DFT results

ωB97M-V//ωB97X-D3(BJ) gives the gas-phase dissociation SiMe3Et → SiMe3 + C2H5 (remark: not checked against measurements) a BDE(0 K) of 3.83 eV. B2GP-PLYP-D3(BJ)//ωB97X-D3(BJ) predicts that the gas-phase dissociation WO2(OiPr)2 → WO(OiPr)2 + O (remark: not checked against measurements) has a BDE(0 K) of 7.12 eV. CCSD(T)//ωB97X-D3(BJ) predicts that the reaction AlFCl₂(g) → AlCl₂(g) + F(g) (remark: not checked against measurements) has a BDE(0 K) of 6.66 eV. B2GP-PLYP-D3(BJ)//ωB97X-D3(BJ) gives the gas-phase dissociation tBu-amd → CH3C(N)NC(CH3)3 + tBu (parent molecule: the neutral radical of the N,N'-di-tert-butylacetamidinato ligand) (remark: not checked against measurements) a BDE(0 K) of 2.78 eV. ωB97M-V//ωB97X-D3(BJ) predicts that the gas-phase dissociation Al(vinyl)2 → Al(vinyl) + C2H3 (remark: not checked against measurements) has a BDE(0 K) of 2.10 eV. PBE0-D3(BJ)//ωB97X-D3(BJ) predicts that the gas-phase dissociation CoCl(tmeda) → Co(tmeda) + Cl (tmeda: tetramethylethylenediamine) (remark: not checked against measurements; a ground state's spin is unsure) has a BDE(0 K) of 5.05 eV. CCSD(T)//ωB97X-D3(BJ) predicts that TaCl(NH₂)(g) dissociating to TaCl(g) and NH₂(g) (remark: not checked against measurements; a ground state's spin is unsure) has a BDE(0 K) of 4.56 eV. B2GP-PLYP-D3(BJ)//ωB97X-D3(BJ) predicts that the gas-phase dissociation pyrrolidine → NC4H8 + H (remark: not checked against measurements) has a BDE(0 K) of 3.76 eV. PBE0-D3(BJ)//ωB97X-D3(BJ) predicts that the gas-phase dissociation SiCpH3 → SiCpH2 + H (remark: not checked against measurements) has a BDE(0 K) of 3.67 eV. B2GP-PLYP-D3(BJ)//ωB97X-D3(BJ) gives the gas-phase dissociation TaCl2Br → TaClBr + Cl (remark: not checked against measurements; a ground state's spin is unsure) a BDE(0 K) of 4.76 eV. r2SCAN-D4//ωB97X-D3(BJ) gives the gas-phase dissociation WOCl4(OH2) → WOCl3(OH2) + Cl (remark: not checked against measurements) a BDE(0 K) of 2.85 eV. r2SCAN-D4//ωB97X-D3(BJ) gives the gas-phase dissociation SiH(NMe2)3 → SiH(NMe2)2 + NMe2 (remark: not checked against measurements) a BDE(0 K) of 3.74 eV. B2GP-PLYP-D3(BJ)//ωB97X-D3(BJ) gives the gas-phase dissociation SnMe3(SMe) → SnMe3 + SMe (remark: not checked against measurements) a BDE(0 K) of 3.10 eV. ωB97M-V//ωB97X-D3(BJ) predicts that the reaction SiH₃(NH₂)(g) → SiH₂(NH₂)(g) + H(g) (remark: not checked against measurements) has a BDE(0 K) of 3.86 eV. r2SCAN-D4//ωB97X-D3(BJ) predicts that the gas-phase dissociation ZnF(acac) → ZnF + acac (acac: acetylacetonato) (remark: not checked against measurements) has a BDE(0 K) of 4.00 eV. B2GP-PLYP-D3(BJ)//ωB97X-D3(BJ) predicts that the reaction TiF₂Cl(g) → TiFCl(g) + F(g) (remark: not checked against measurements) has a BDE(0 K) of 6.22 eV.